Calculated properties

Q: What does DFT-r2SCAN give for InCoLa3 (Pm-3m, no. 221)?
A: The absorption of a small sphere in water (400 to 700 nm) is 18 μm²/μm³ and the absorption of a small sphere in water (700 to 1350 nm) is 6.3 μm²/μm³.

Q: What does DFT-r2SCAN give for BaAu2Sn4 (P42/mnm)?
A: The mean Bader basin volume (Ba) is 27.4 Å³, the mean Bader basin volume (Au) is 27.8 Å³ and the mean Bader basin volume (Sn) is 25.7 Å³.

Q: What does DFT-r2SCAN give for Al2Au6Pd (C2/m, no. 12)?
A: The mean Bader basin volume (Pd) is 17.0 Å³, the mean Bader basin volume (Au) is 19.6 Å³ and the mean Bader basin volume (Al) is 7.2 Å³.

Task: estimate the DFT-r2SCAN result for GaAgNi2 (P4/mmm, no. 123).
Answer: nearest neighbours (Ni–Ag) 2.59 Å and nearest neighbours (Ni–Ga) 2.59 Å

Task: estimate the r²SCAN+rVV10 result for ordered CdSe0.75S0.25 (Pmn2_1, no. 31).
Answer: electrons per atom (filled shells, Cd 4d) 10, band centre from the valence band top (filled shells, Cd 4d) -7.79 eV, electrons per atom (filled shells, Se 4p) 5.2, band centre from the valence band top (filled shells, Se 4p) -1.92 eV, electrons per atom (filled shells, S 3p) 5.2 and band centre from the valence band top (filled shells, S 3p) -2.30 eV

Q: What does DFT-r2SCAN give for Al9Ir3Y2 (C2/c, no. 15)?
A: The mean Bader charge (Y) is 1.56 e, the mean Bader charge (Ir) is -5.13 e and the mean Bader charge (Al) is 1.36 e.

Q: What does DFT-r2SCAN give for YbAlPO (Pmc21)?
A: The mean Bader basin volume (Yb) is 17.3 Å³, the mean Bader basin volume (Al) is 4.9 Å³, the mean Bader basin volume (P) is 36.2 Å³ and the mean Bader basin volume (O) is 16.1 Å³.

Task: estimate the r²SCAN+rVV10 result for C12H10CdN6O3 (P-1, no. 2).
Answer: electrons per atom (filled shells, N 2p) 3.5, band centre from the valence band top (filled shells, N 2p) -3.76 eV, electrons per atom (filled shells, H 1s) 0.6 and band centre from the valence band top (filled shells, H 1s) -5.65 eV

Q: What does DFT-r2SCAN give for CaLaPd5P2 (P4/mmm)?
A: The quadrupole coupling size (La) is 27.9 MHz, the highest NQR line (La) is 5.97 MHz, the field gradient Vzz (P) is 7.68 ×10²¹ V/m² and the field gradient's asymmetry (P) is 0.00.

Task: estimate the DFT-r2SCAN result for ZnRhRuZr (Pmmm, no. 47).
Answer: states at the Fermi level 0.49 per eV per atom

Task: estimate the DFT-r2SCAN result for ZrMg15 (P-6m2, no. 187).
Answer: shear modulus 22.4 GPa, Young's modulus 57.3 GPa, Poisson ratio 0.28, density 2.10 g/cm³, hydrostatic bulk modulus 43.1 GPa and universal anisotropy index 0.50

Q: What does DFT-r2SCAN give for SnSc2S4 (Cmcm, no. 63)?
A: The elastic constant (C44) is 23.7 GPa, the elastic constant (C55) is 32.9 GPa and the elastic constant (C66) is 43.0 GPa.

Task: estimate the DFT-r2SCAN result for Al3Ni2Fe (P4/mmm, no. 123).
Answer: interband ε2 (3 eV) 7.8 and interband ε2 (5 eV) 9.0

Q: What does r²SCAN+rVV10 give for Rb2LiCdBr5 (Cmc21)?
A: The energy above hull is 17 meV/atom, the cohesive energy is 2.96 eV/atom and the density is 4.05 g/cm³.

Q: What does DFT-r2SCAN give for Ir2CoV (P4/mmm, no. 123)?
A: The reflectance (450 nm) is 69 %, the reflectance (550 nm) is 68 %, the reflectance (633 nm) is 68 % and the reflectance (650 nm) is 68 %.

Task: estimate the DFT-r2SCAN result for Ir3Ge2P2 (P2_1/c, no. 14).
Answer: colour CIELAB (L*) 74, colour CIELAB (a*) 0.00, colour CIELAB (b*) -1 and colour CIELAB (C*) 1

Task: estimate the r²SCAN+rVV10 result for Bi3In2Sr2 (C2/m, no. 12).
Answer: states at Fermi level with spin-orbit coupling 0.22 per eV per atom

Q: What does r²SCAN shifted to the HSE06 gap give for Ba3AgBiO6 (R-3c)?
A: The refractive index at 589 nm (across c) is 2.08 and the refractive index at 589 nm (along c) is 2.14.

Q: What does DFT-r2SCAN give for GaV4C2P (P-6m2, no. 187)?
A: The field gradient Vzz (P) is -3.85 ×10²¹ V/m² and the field gradient's asymmetry (P) is 0.00.

Q: What does DFT-r2SCAN give for scolecite (CaAl2Si3O10·3H2O)?
A: The hole mass (along a) is 3.8 m_e.

Q: What does r²SCAN+U give for Pu2YF8 (C2/m, no. 12)?
A: The site moments (Pu) is 4.79 μB.

Q: What does DFT-r2SCAN give for AgNa3Cl4 (I4/mmm, no. 139)?
A: The distance to the next valence band is 0.49 eV.

Task: estimate the r²SCAN shifted to the HSE06 gap result for PuOSe (P4/nmm, no. 129).
Answer: refractive index at 589 nm (across c) 2.83 and refractive index at 589 nm (along c) 3.34

Task: estimate the DFT-r2SCAN result for IrSrO3 (C2/c, no. 15).
Answer: mean Bader basin volume (Sr) 15.1 Å³, mean Bader basin volume (Ir) 12.1 Å³ and mean Bader basin volume (O) 11.4 Å³